r2SCAN ΔSCF on r2SCAN+rVV10 geometries gives an O atom (in a molecule with no bond to the surface; bonded to H and C; donating an H bond to O) of intact adsorbed acetic acid on α-Al2O3 (0001) (hydroxylated, bridging OH: 15.3 nm⁻²) (at a coverage of 0.73/nm²) an O 1s core-level binding energy (CLBE, from the surface's pre-adsorption vacuum level, aligned to one measured peak) of 537.58 eV, an O 1s binding energy shift relative to the substrate peak of 3.34 eV, an O 1s core-level shift excluding final-state screening, relative to the same line of the substrate of 2.52 eV and a ΔBE_final(O 1s) vs. substrate peak of 0.82 eV.
PBEsol ΔSCF on r2SCAN+rVV10 geometries gives an O atom (in C6H15HfO3; bonded to C and Hf; one of 3 alike) of the adsorbed product of the step O-H* + Hf(OEt)4 → O-Hf(OEt)3* + EtOH on low-cristobalite SiO2 (101) facet terminated by single silanols at 4.9/nm² (at a coverage of 0.61/nm²) (remark: its lab check passed, but had no case like this; the product may have lower forms) an O 1s core-level binding energy (CLBE, from the surface's pre-adsorption vacuum level, aligned to one measured peak) of 536.74 eV and an O 1s binding energy shift relative to the substrate peak of -1.20 eV.
r2SCAN ΔSCF on r2SCAN+rVV10 geometries gives a surface O atom (bonded to 2 H and Zn; donating 2 H bonds to O; 0.6 Å above the adsorbate-free surface's top heavy atom) beside reacted BCl3 (split into BCl (on O) and 2 × Cl (on Zn)) on hydroxylated (0001) surface of wurtzite ZnO with 5.6 bridging OH groups per nm² (at a coverage of 0.92/nm²) (remark: its lab check passed, but had no case like this; the slab has an unscreened polarization field; the slab's own field lowers the top's lines by roughly 0.2 eV against the substrate's; other products may be lower) an O 1s core-level binding energy (CLBE, from the surface's pre-adsorption vacuum level, aligned to one measured peak) of 536.14 eV, an O 1s binding energy shift relative to the substrate peak of 2.87 eV and an O 1s core-level shift excluding final-state screening, relative to the same line of the substrate of 1.02 eV.
HSE06 ΔSCF on r2SCAN+rVV10 geometries predicts that a surface O atom (bonded to H and Hf, and to Sn of the adsorbate; donating an H bond to O; level with the adsorbate-free surface's top heavy atom) beside intact adsorbed Sn(NMe2)4 on a-HfO2 with OH coverage of 6.7 nm⁻² (at a coverage of 0.84/nm²) (remark: its lab check passed, but had no case like this; one small patch, and a learned potential made the glass; at best metastable, as a reacted form is lower; a bond of the surface opens) has an O 1s core-level binding energy (CLBE, from the surface's pre-adsorption vacuum level, aligned to one measured peak) of 535.59 eV and an O 1s binding energy shift relative to the substrate peak of 1.24 eV.
PBEsol ΔSCF on r2SCAN+rVV10 geometries predicts that an O atom (bonded to Ru, and to 3 Ru of the surface) of intact adsorbed RuO4 on clean Ru(0001) surface (at a coverage of 0.99/nm²) (remark: its lab check passed, but had no case like this; partly dissociated, with a bond stretched by over 18%; at best metastable, as a reacted form is lower) has an O 1s BE (vs. EF, one-point calibration to experiment) of 530.74 eV.
HSE06 ΔSCF on r2SCAN+rVV10 geometries gives a surface O atom (bonded to Ga and In, and to Zn of the adsorbate; 0.3 Å below the adsorbate-free surface's top heavy atom) beside the adsorbed product of the step O-H* + O-ZnEt* → (O)2Zn* + C2H6 (earlier: ZnEt2 binds at O-H and loses Et as C2H6) on amorphous InGaZnO4 with 6.9 OH per nm² (coverage 0.86 per nm²) (remark: its lab check passed, but had no case like this; one small patch, and a learned potential made the glass; the surface is metastable, as it has a lower form; the product may have lower forms) an O 1s core-level binding energy (CLBE, from the surface's pre-adsorption vacuum level, aligned to one measured peak) of 535.39 eV and an O 1s binding energy shift relative to the substrate peak of 0.85 eV.
PBEsol ΔSCF on r2SCAN+rVV10 geometries gives a surface O atom (bonded to 3 Ti; 0.1 Å below the adsorbate-free surface's top heavy atom) beside reacted atomic H (turned into H2 (with H from the slab, with no bond to the surface)) on TiN(111), with a full layer of O in the places of the next N, and H on one O in three (coverage 1.08 per nm²) (remark: its lab check passed, but had no case like this; an idealized termination; other products may be lower) an O 1s BE (vs. EF, one-point calibration to experiment) of 530.17 eV.
LAK ΔSCF on r2SCAN geometries predicts that an added O atom (bonded to 6 Ti at 2.17 to 2.22 Å; 4.2 Å into the electrode from the electrode's outer plane) at O on N's site (4.2 Å into the electrode from the electrode's outer plane) in a stack of TiN(001)/m-HfO2(010)/TiN(001) (+3.7 O/nm²) (remark: atoms' shifts narrowly missed their lab check; one small model of the interface) has an O 1s BE (vs. EF, calibrated to one measured line) of 531.38 eV.
PBEsol ΔSCF on r2SCAN+rVV10 geometries predicts that an O atom (in C2H5O2; bonded to H and C) of reacted acetic acid (turned into C2H5O2 (with H from the slab, on Si)) on Si(111), with one H on each top Si atom (coverage 0.87 per nm²) (remark: other products may be lower) has an O 1s core-level binding energy (CLBE, from the surface's pre-adsorption vacuum level, aligned to one measured peak) of 537.71 eV.
HSE06 ΔSCF on r2SCAN+rVV10 geometries gives an O atom (in Cl2HMoO; bonded to Mo) of reacted MoO2Cl2 (split into Cl2HMoO (with H from the slab, on Ge) and O (on Si)) on H-terminated Si0.5Ge0.5(100)-(2×1) (one H per dimer atom) (at a coverage of 0.82/nm²) (remark: its lab check passed, but had no case like this; one random arrangement of the alloy; other products may be lower; less sure, as electrons probably drifted into a level that the hole pulls down) an O 1s core-level binding energy (CLBE, from the surface's pre-adsorption vacuum level, aligned to one measured peak) of 536.08 eV.
LAK ΔSCF on r2SCAN geometries predicts that an O atom (bonded to 2 Al at 1.83 to 1.89 Å and 1 La at 2.39 Å; bonded to the added La; 4.2 Å into the amorphous Al2O3 from the electrode's outer plane) at La on Al's site (3.6 Å into the amorphous Al2O3 from the electrode's outer plane) in a stack of sandwich of non-crystalline Al2O3 between TiN(001) slabs (oxygen content raised by 5.2 atoms per nm²) (remark: atoms' shifts narrowly missed their lab check; one small model of the interface; the stack has a lower, rebuilt form; includes a wider rearrangement of the stack; atoms move off their sites; the oxide's binding energies are probably too high) has an O 1s BE (vs. EF, calibrated to one measured line) of 529.85 eV.
PBEsol ΔSCF on r2SCAN+rVV10 geometries gives a surface O atom (bonded to Ga, and to Mo of the adsorbate; 0.1 Å below the adsorbate-free surface's top heavy atom) beside the adsorbed product of the step O-H* + MoO2Cl2 → O-MoO2Cl* + HCl on GaAs(110) with 1 ML of OH on Ga and 1 ML of H on As (1 ML = one per top-layer atom of that element) (at a coverage of 0.74/nm²) (remark: its lab check passed, but had no case like this; the surface is metastable, as it has a lower form; the product may have lower forms) an O 1s core-level binding energy (CLBE, from the surface's pre-adsorption vacuum level, aligned to one measured peak) of 536.09 eV.